- amorphous HfO2 surface with F at an areal density of 6.7 atoms/nm², surface F atom (bonded to Hf; 1.7 Å below the adsorbate-free surface's top heavy atom) beside intact adsorbed PH3, surface concentration Γ = 0.84 nm⁻²: HSE06 ΔSCF on r2SCAN+rVV10 geometries (remark: its lab check passed, but had no case like this; one small patch, and a learned potential made the glass; the surface is metastable, as it has a lower form; a bond of the surface opens) BE(F 1s) relative to E_vac of the surface prior to adsorption (single-line experimental calibration) 690.32 eV